First-principles data

Formula & Symmetry & Case & Method & Remark & Number of aluminum vacancies remaining & Number of arsenic vacancies remaining \\
\hline
AlAs & F-43m & recoiling As atom, bonded to 4 Al, 144-atom cell at 0 K, kicked about 3° off [100], 52° from pointing at a bonded neighbour, on a line that passes 1.9 Å from the Al atom 4.3 Å ahead, one trajectory after a recoil of 13.1 eV & r2SCAN molecular dynamics & an atom ends near the limit at which its site counts as vacant & 0.00 & 0.00 \\